Q: What does DD-RSH-CAM give for B_i in cubic scandium(III) oxide (Ia-3) (remark: a lower state may be missing; this method missed its lab check)?
A: The highest stable charge is 3 e and the lowest stable charge is -1 e.

Task: estimate the HSE06 hybrid DFT result for Ru_Zn in zinc-blende ZnSe (F-43m).
Answer: highest stable charge 2 e and lowest stable charge -1 e

Task: estimate the HSE06 hybrid DFT result for Y on Sn's site in rutile SnO2 (P42/mnm) (remark: a lower state may be missing; a charge may not be stable; the carriers may be the host's own; a further charge may be stable; not checked against measurements).
Answer: highest stable charge 1 e

Task: estimate the HSE06 hybrid DFT result for Zn_i in α-tellurium(IV) oxide (P4_12_12) (remark: a further charge may be stable; a lower state may be missing; this method missed its lab check).
Answer: highest stable charge 2 e and lowest stable charge 0.00 e

Task: estimate the HSE06 hybrid DFT result for F_i in arsenic(III) selenide (C2/m) (remark: a lower state may be missing; this method missed its lab check).
Answer: highest stable charge 1 e and lowest stable charge -1 e

Q: What does HSE06 hybrid DFT give for Zr_C in 3C-carborundum (remark: a charge may not be stable)?
A: The highest stable charge is 4 e.

Task: estimate the r²SCAN with HSE06 band edges result for Zn_Mg in rutile magnesium difluoride (P4_2/mnm) (remark: a further charge may be stable).
Answer: highest stable charge 1 e

Q: What does r²SCAN+rVV10 with HSE06 band edges give for Na_i in 2H-molybdenum(IV) selenide (remark: a lower state may be missing)?
A: The highest stable charge is 1 e and the lowest stable charge is 0.00 e.

Q: What does DD-RSH-CAM give for B on In's site in InAl7N8 (Cm) (an ordered alloy) (remark: a further charge may be stable)?
A: The highest stable charge is 2 e and the lowest stable charge is 0.00 e.

Q: What does r²SCAN with HSE06 band edges give for Ta on Ga's site in zinc-blende GaAs (F-43m) (remark: a charge may not be stable)?
A: The highest stable charge is 2 e.

Task: estimate the DD-RSH-CAM result for Cl_O in α-quartz germanium oxide (remark: a further charge may be stable; this method missed its lab check).
Answer: highest stable charge 1 e and lowest stable charge -1 e

Q: What does r²SCAN+rVV10 with HSE06 band edges give for Al_i in alpha-germanium monoselenide (Pnma) (remark: a lower state may be missing; a further charge may be stable)?
A: The highest stable charge is 3 e and the lowest stable charge is 1 e.